Q: What does WC give for ZrMoCN [R3m] (at 3 GPa)?
A: The D(E) averaged from about 0.2 eV below to about 0.2 eV above EF is 0.377 states/eV per atom and the average Fermi velocity is 4.968 10⁵ m/s.

Task: estimate the GGA-PBEsol result for orthorhombic YSe2 [Immm].
Answer: computed band gap 0.00 eV

Task: estimate the LMBJ result for InNbO4 [P2/c].
Answer: electron effective mass m* 3.12 mₑ

Task: estimate the GGA-PBEsol result for monoclinic Cu2HgGeSeTe3 [Cm] (-2.4% biaxial strain in the (001) plane).
Answer: D(E) averaged from about 0.2 eV below to about 0.2 eV above EF 0.082 states/eV per atom, E_strain 6.143 meV atom⁻¹ and average in-plane stress (tensile positive) -1.538 GPa

Task: estimate the PET-MAD-S 1.6 (machine-learned potential) result for GeSnC [I41md].
Answer: heat of formation 0.72 eV/atom

Task: estimate the vdW-DF-cx result for hexagonal SrPtCu4 [P-6m2].
Answer: computed band gap 0.00 eV

Q: What does r²SCAN give for monoclinic ScAgV2O7 [C2] (-1.6% uniaxial strain along [100])?
A: The E_strain is 1.050 meV atom⁻¹ and the uniaxial stress (tension positive) is -1.405 GPa.

Q: What does LDA give for C6H3Cl3 [C2/c] (at 2 GPa)?
A: The electron effective mass m* is 2.85 mₑ.

Q: What does r²SCAN give for orthorhombic Hf2ZrNi4Ge2Si2 [Immm]?
A: The D(E) averaged from about 0.4 eV below to about 0.4 eV above EF is 0.346 states/eV per atom, the Voigt–Reuss–Hill shear modulus is 113.4 GPa, the Hill Young's modulus EH is 280.6 GPa, the VRH Poisson's ratio is 0.237, the longitudinal wave velocity of the polycrystalline aggregate is 5.941 km s⁻¹ and the polycrystalline transverse sound velocity is 3.487 km s⁻¹.

Q: What does r²SCAN give for tetragonal InBi [P4/nmm] (+1% uniaxial strain along [110])?
A: The unit-cell parameter a is 4.896 angstrom, the cell length c is 5.262 angstrom, the mass density is 8.526 g/cm³, the mean nearest-neighbour distance is 3.091 angstrom, the minimum first-shell distance around Bi is 3.091 angstrom and the longest Bi–neighbour distance in the first coordination sphere is 3.091 angstrom.
Experimentally, unstrained InBi (P4/nmm) has a = 5.015, c = 4.781 Å.

Q: What does r²SCAN give for rhombohedral HfTi2Cr2N5 [R3m] (+2.4% biaxial strain in the (0001) plane, other dimensions held)?
A: The mean nearest-neighbour distance is 2.152 angstrom, the minimum first-shell distance around Hf is 2.218 angstrom and the longest Hf–neighbour distance in the first coordination sphere is 2.220 angstrom.

Task: estimate the GGA-PBEsol result for cubic NiGe [P2_13].
Answer: D(E) averaged from about 0.2 eV below to about 0.2 eV above EF 0.410 states/eV per atom

Task: estimate the SOGGA result for monoclinic SbBN2 [P2_1/m] (remark: doubtful: it includes the strain energy of another functional's geometry).
Answer: heat of formation 0.42 eV/atom

Q: What does GGA-PBEsol give for cubic RhGa2 [Fm-3m]?
A: The bulk modulus is 135 GPa.

Task: estimate the HSE06 result for Lu3NbO7 [Pnma].
Answer: heat of formation -3.42 eV/atom

Task: estimate the mBEEF result for PtAg [Pm-3m].
Answer: cell volume per atom 15.9 Å³/atom